When Pt₂GeCO₂ [Pc] is calculated with GGA-PBEsol, the average volume per atom is 13 A^3/atom.
When FeCu4Al5 [C2/m] is calculated with PET-OMat-S (machine-learned potential), the average volume per atom is 14 A^3/atom.
We ran PET-OMat-S+D3(BJ) (machine-learned potential) on CdPSe₃ [R-3] and found that its average volume per atom is 24 A^3/atom.
When ordered Hf₀.₅Ti₀.₅O₂ [C2/m] is calculated with PET-OMAD-S (machine-learned potential), the average volume per atom is 13 A^3/atom.